Computed values

[transition-state theory on optB88-vdW//r2SCAN+rVV10 (no better than guessing on published processes)] clean (100) face of TiN versus amorphous Si₃N₄ carrying 4.3 NH₂ and 4.3 NH groups per square nanometer, initial uptake of bis(ethylcyclopentadienyl)ruthenium after the inhibitor 1,3-dimethylimidazol-2-ylidene (100 Pa; a layer with a one-molecule gap in each cell wherever it stays), precursor at 10 Pa (remark: r2SCAN+rVV10 missed its lab check on sticking probabilities; first steps on ideal surfaces, not a film's selectivity; one patch of a glass that a learned potential made; the slab has a lower form; this approach missed its lab check on selectivity; uptake on Si3N4 is rough; uptake on TiN(100) is rough): log10 of the uptake rate on TiN(100) over that on Si3N4 (250 °C) = 5.2, log10 of the uptake rate on TiN(100) over that on Si3N4 (350 °C) = 4.5